compound & case & method & remark & angle of its flight from the normal (as the HfF4 comes clear) [degrees] & kinetic energy of its lateral motion (as the HfF4 comes clear) [eV] & kinetic energy of its rotation and vibration (as the HfF4 comes clear) [eV] & kinetic energy of the slab (as the HfF4 comes clear) [eV] & largest displacement in the slab (as the HfF4 comes clear) [Å] \\
\hline
reconstructed m-HfO2(001) (initially bare) with 11.4 per nm² of O→2 F substitutions & recoil ejection of HfF from the surface, single trajectory, E_recoil = 22.13 eV, HfF with its bridging ligands kicked collectively along the outward normal, 3 Hf–O + 3 Hf–F + 1 F–Hf bonds to the surface, Hf depth 1.41 Å below the top atom, cell area 1.06 nm², 0 K & r2SCAN molecular dynamics & may be off, as the trajectory didn't conserve energy well & 32 & 0.66 & 2.62 & 3.82 & 5.43 \\